DFT results

| formula | case | theory | remark | result |
|---|---|---|---|---|
| Y at an Mo site in a-MoN | unweighted average over sites | RPBE on r²SCAN geometries | not checked against measurements; a learned potential made the glass; the glass settled further at some sites | energy of substitution with Y and Mo chemical potentials taken from the bulk elements -0.99 eV |
| Al/Ru-terminated RuAl(110) with one Ru atom 4.2 Å below the surface replaced by Mo | - | r²SCAN+rVV10 on rescaled rev-vdW-DF2 geometries | the same calculation in rev-vdW-DF2 missed its lab check on pure metals; the slab may have a lower magnetic state | substitution energy E$_{sub}$ (Mo on the Ru site, elemental solid reference states) 1.13 eV |
| Nb-doped Ru(10$\bar{1}$0) (one substitutional dopant, site 4.6 Å below the surface) | - | BEEF-vdW on rescaled rev-vdW-DF2 geometries | the same calculation in rev-vdW-DF2 missed its lab check on pure metals | substitution energy E$_{sub}$ (Nb on the Ru site, elemental solid reference states) -0.62 eV |
| one niobium atom incorporated on the tantalum sublattice of TaSi$_{2}$ at 0.8 Å below the silicon-terminated (10$\bar{1}$2) face | - | rev-vdW-DF2 | this method missed its lab check on pure metals | substitution energy E$_{sub}$ (Nb on the Ta site, elemental solid reference states) -0.29 eV; E$_{segr}$ from a like site at 4.2 Å depth to this site (negative if exothermic) -0.06 eV |